formula	symmetry	method	computed band-gap energy [eV]
Mn3(BO3)2	Pnnm, no. 58	HSE06 hybrid DFT	4.20
Sr3LaBi4Cu2O12	P1, no. 1	HSE06 hybrid DFT	0.00